Calculated properties

Crystal, System, Method, Remark, Result
the aqueous cleavage of the Si-H bond of Si(SiH3)3-H (a cluster model of silicon) by water, "1 further explicit water, in pure water, direct path with no adduct", ωB97M-V/C-PCM//B3LYP-D4, this method missed its lab check; the change with temperature is unreliable, "log10 of the Eyring rate per bond in s⁻¹ (80 °C, in pure water) -14.8; log10 of the Eyring rate per bond in s⁻¹ (160 °C, in pure water) -11.0"
amorphous indium gallium zinc oxide with an atomic ratio of In:Ga:Zn = 2:3:1, "O atom (neighbours Zn at 1.96 Å (which has 4 O), In at 2.11 Å (5 O), In at 2.23 Å (6 O), In at 2.46 Å (5 O); 2.14 Å from the defect) at an O vacancy (charge +2; the missing O was bonded to 2 In and 1 Ga; nearest metals In at 1.7 Å, Ga at 2.1 Å, In at 2.5 Å, Ga at 2.8 Å and Zn at 3.0 Å)", HSE06 ΔSCF on r²SCAN geometries, "not checked against measurements; a learned potential made the glass; includes a lasting rearrangement of the glass; without the cell's charged background, about 0.2 eV higher per unit of positive charge", core-level O 1s binding-energy shift (relative to its element's mean in the defect-free film) 0.64 eV
amorphous In-Ga-Zn oxide (In:Ga:Zn = 2:1:2), "O atom (bonded to 1 Ga and 2 Zn; to 1 Ga and 3 Zn without the defect; 3.25 Å from the defect) at an O vacancy (charge +2; the missing O was bonded to 1 In, 1 Ga and 1 Zn; nearest metals Ga at 1.9 Å, Zn at 2.0 Å, In at 2.6 Å, Ga at 3.3 Å and Ga at 3.3 Å)", LAK on r²SCAN geometries, such values missed their lab check; a learned potential made the glass; includes a lasting rearrangement of the glass, quadrupole coupling C_Q of ¹⁷O -3.91 MHz
gas-phase dissociation Mo(NtBu)(NMe2)2⁺ → Mo(NtBu)(NMe2) + NMe2⁺ (rearranged), -, ωB97M-V//ωB97X-D3(BJ), not checked against measurements, dissociation energy at 0 K 3.19 eV
Nb_n cluster (n = 6) on a clean wurtzite ZnO(10-10) slab, prior to any reaction with the substrate, DFT (PBEsol), "the same calculation in r2SCAN+rVV10 missed its lab check; a larger cell may hold a lower, longer shape; rests on an intact structure that is metastable against reacting with the surface; the flat form isn't level", energy of the heaped or upright form less the flat-lying form -0.67 eV
a-InGaO (In:Ga = 2:1), "O atom (bonded to 3 In at 2.05 to 2.13 Å), quenched structure 4, no defects", HSE06 on r²SCAN geometries, such values missed their lab check; a learned potential made the glass, quadrupole coupling C_Q of ¹⁷O 5.23 MHz
Si-N bond-breaking reaction in wet etching of silicon nitride by aqueous H3PO4 plus H3O⁺ (cluster model Si(NHSiH3)2(OH)-NHSiH3), "with 3 extra water molecules treated explicitly, 1 mol L⁻¹ preassembled etchant, via an associative pathway", r²SCAN-D4/SMD//B3LYP-D4, this method missed its lab check; the change with temperature is unreliable; ωB97M-V's Si-N barriers are far below those from measured etch rates, "log10 of the Eyring rate per bond in s⁻¹ (80 °C, 1 mol/L of preassociated etchant) 3.7; log10 of the Eyring rate per bond in s⁻¹ (160 °C, 1 mol/L of preassociated etchant) 3.4"
tetragonal rutile tin(IV) oxide, "sulfur substitutional on oxygen, charge +1, spin 1/2, about C2v symmetry, nucleus: O with 3 Sn at 2.06 to 2.08 Å, 2.98 Å from the atom with the most spin, mean of 4 alike", hybrid DFT (HSE06), this charge is never the stable one, net p spin on the atom (in its PAW sphere) 0.025 electrons
near-interface Ta_Al in an a-Al2O3/a-InGa3Zn2O8 stack, "0.1 Å into the amorphous InGa3Zn2O8 from interface 1, at a site bonded to 5 O, Fermi level at the VBM of amorphous InGa3Zn2O8, against bcc Ta and fcc Al", DFT (r2SCAN), one site in one model; not checked against measurements, formation energy (charge +2) -2.65 eV
"Mo(110), with half a layer of O in threefold hollows (2×1)", "F atom (bonded to C; one of 3 alike) of intact adsorbed hexafluorobutadiene, coverage 0.89 per nm²", r²SCAN ΔSCF on r²SCAN+rVV10 geometries, not checked against measurements; a bond of the surface opens, "core-level F 1s binding-energy shift (relative to F bonded to C in gaseous C4F6, a mean over 3 such atoms, after adding the adsorbate-free surface's work function) -3.00 eV; initial-state part of the F 1s shift (relative to F bonded to C in gaseous C4F6, a mean over 3 such atoms, after adding the adsorbate-free surface's work function) -0.27 eV; final-state (screening) part of the F 1s shift (relative to F bonded to C in gaseous C4F6, a mean over 3 such atoms, after adding the adsorbate-free surface's work function) -2.73 eV"
amorphous Ga-Zn oxide (Ga:Zn = 1:1), "O atom (bonded to 1 Ga and 3 Zn; 3.17 Å from the defect) at an O vacancy holding two H (charge 0; as two H on metals; the missing O was bonded to 1 Ga and 2 Zn; nearest metals Ga at 1.8 Å, Zn at 2.0 Å, Zn at 2.1 Å, Zn at 2.8 Å and Zn at 3.7 Å)", HSE06 on r²SCAN geometries, such values missed their lab check; a learned potential made the glass, quadrupole coupling C_Q of ¹⁷O -2.70 MHz
H2O2/HF-mediated oxidation of the Ge-Ge bond of Ge(GeH3)2(OH)-GeH3 (cluster model for Ge) in water, "stepwise oxidation mechanism, with 3 additional explicit waters, etchant as a preformed complex at 1 M", PBE0-D3(BJ)/SMD//B3LYP-D4, this method missed its lab check, "Gibbs energy of the reactant complex relative to the separated reactants (25 °C) 8.3 kJ/mol; Gibbs energy of the intermediate relative to the separated reactants (adduct, 25 °C) 29.8 kJ/mol; Gibbs energy of the second transition state relative to the separated reactants (Ge-O forms, Ge-Ge breaks, O-O breaks and H transfer, 25 °C) 128.3 kJ/mol; Gibbs energy of the product complex relative to the separated reactants (25 °C) -350.3 kJ/mol"